DFT results

Y2Pd2Cd (P4/mbm), interstitial H by BEEF-vdW → binding energy E_b of one inserted H atom -0.07 eV, relaxation volume Ω_rel of an interstitial hydrogen atom 2.9 Å3, change in the cell's net magnetic moment due to a single hydrogen interstitial 0.00 Bohr magnetons
Tb₅MgNi₂ (I4/mcm, No. 140), hydrogen interstitial by DFT-r2SCAN (remark: 4f moments left out) → binding energy E_b of one inserted H atom 1.09 eV, relaxation volume Ω_rel of an interstitial hydrogen atom -1.3 Å3, change in the cell's net magnetic moment due to a single hydrogen interstitial 0.00 Bohr magnetons